GGA-PBEsol gives WPt2Cu (Cmmm) a cell volume per atom of 14.2 Å³/atom. HSE predicts that Co₂Ge₂Zr (I4/mmm) has a cell volume per atom of 14.2 Å³/atom.